Simulation summary

Formula	Space group	Case	Theory	Remark	Result
diamond cubic Si	Fd-3m, cubic	complex formed by a substitutional Te dopant and a substitutional Se dopant	r²SCAN	-	E_bind for (Se_Si-Te_Si)²⁺ from Se_Si⁺ + Te_Si⁺ (positive if bound) 1.25 eV; E_bind for (Se_Si-Te_Si)⁺ from Se_Si⁰ + Te_Si⁺ (positive if bound) 1.40 eV; E_bind for (Se_Si-Te_Si)⁰ from Se_Si⁰ + Te_Si⁰ (positive if bound) 1.37 eV
SrV0.25Nb0.75O3	Pm-3m	random alloy	r²SCAN+U	-	average sphere-integrated spin moment magnitude per V atom 1.80 μB
MnFeAl4	P4/mmm, tetragonal	(101) slab, terminated by 2 Al over MnFe	r²SCAN	-	scalar surface stress ½ Tr f (positive if tensile) 2.5 N/m
Hf3O3N2	Cm, monoclinic	N vacancy, Wyckoff position 2a (0.82, 0, 0.06)	DD-RSH-CAM	further charges may be stable	transition level ε(0/−) measured from the VBM 4.76 eV; transition level ε(0/−) measured down from the CBM 0.60 eV
Eu4As2O	I4/mmm	(001) surface, ending in Eu over As	r²SCAN+rVV10	-	local moment on the europium atoms nearest the surface 6.75 μB
BaMgMnF7	P2_1/c, monoclinic	(12-1) slab, terminated by a half-occupied layer of F over a half-occupied layer of F and F, from the bulk band edges	HSE	-	ionization potential 8.60 eV
PdBe5	F-43m, cubic	(110) slab, terminated by 2 Be over PdBe3 and, on the other side, terminated by PdBe3 over 2 Be	r²SCAN	-	mean surface energy γ 2.44 J/m²; half the trace of the mean surface stress tensor (tensile positive) 1.0 N/m
CeCdCl6	C2/m, monoclinic	-	r²SCAN+rVV10	-	basal spacing of the crystal 5.48 Å; d_min (interlayer, atom to atom) 3.68 Å
C15H13F	Cc, monoclinic	C vacancy, Wyckoff position 4a at (0.05, 0.09, 0.11), chemical potentials set by the host's decomposition phases	r²SCAN+rVV10 with HSE06 band edges	-	energy of formation for net charge +1 with the electron chemical potential at the VBM 1.04 eV; energy of formation for net charge 0 with the electron chemical potential at the VBM 0.69 eV; energy of formation for net charge -1 with the electron chemical potential at the VBM 5.20 eV
monoclinic ZnAs2	-	interstitial Zn diffusion, path: the easiest that leads in all three directions	r²SCAN on a learned potential's paths	-	3D migration barrier 1.46 eV
GeTe2	I-42d, tetragonal	(101) slab, terminated by a half-occupied layer of Te over Te and Ge, from the bulk band edges	r²SCAN+rVV10	-	electron affinity χ 4.46 eV
ScPS4	P-1, triclinic	(001) slab, terminated by S over S and S, from the bulk band edges	HSE	-	ionization potential 7.00 eV